Task: estimate the r2SCAN meta-GGA result for CaLa3Co8P8 (space group P4/mmm, no. 123).
Answer: volume per atom 15.5 Å^3/atom

Q: What does r2SCAN meta-GGA give for La2NiAu3Ge4 (space group P-4m2, no. 115)?
A: The volume per atom is 20.2 Å^3/atom.

Task: estimate the r2SCAN+rVV10 result for K2PmSmS4 (space group P2/m).
Answer: volume per atom 26.8 Å^3/atom

Q: What does r2SCAN+rVV10 give for Li2HgPuCl8 (space group P2/m, no. 10)?
A: The volume per atom is 24.2 Å^3/atom.

Task: estimate the r2SCAN meta-GGA result for Ba2Rh4SnSb3 (space group P-4m2, no. 115).
Answer: volume per atom 23.2 Å^3/atom

Task: estimate the r2SCAN+rVV10 result for CuInGa4Se8 (space group P-42m, no. 111).
Answer: volume per atom 24.1 Å^3/atom

Q: What does r2SCAN+rVV10 give for K2ScUTe4 (space group P2/m, no. 10)?
A: The volume per atom is 34.6 Å^3/atom.

Q: What does r2SCAN+rVV10 give for K2CaZnP2 (space group Ibam)?
A: The volume per atom is 26.1 Å^3/atom.

Q: What does r2SCAN+U give for LiLa4Mn3O12 (space group P-1, no. 2)?
A: The volume per atom is 11.6 Å^3/atom.

Q: What does r2SCAN meta-GGA give for Y3Ru3Ga8 (space group Immm, no. 71)?
A: The volume per atom is 18.0 Å^3/atom.

Q: What does r2SCAN+U give for Tl3Pu2Br8 (space group C2/m)?
A: The volume per atom is 39.5 Å^3/atom.

Q: What does r2SCAN meta-GGA give for La2TiRh3P4 (space group P-4m2, no. 115)?
A: The volume per atom is 17.5 Å^3/atom.

Q: What does r2SCAN+rVV10 give for Li2SnGeSe4 (space group Cm)?
A: The volume per atom is 24.2 Å^3/atom.

Q: What does r2SCAN meta-GGA give for MgNiB4 (space group Pbam)?
A: The volume per atom is 8.6 Å^3/atom.

Q: What does r2SCAN+U give for Co2(SO4)3 (space group P-1, no. 2)?
A: The volume per atom is 12.6 Å^3/atom.

Task: estimate the r2SCAN+U result for NiCo2F6 (space group P42/mnm, no. 136).
Answer: volume per atom 11.5 Å^3/atom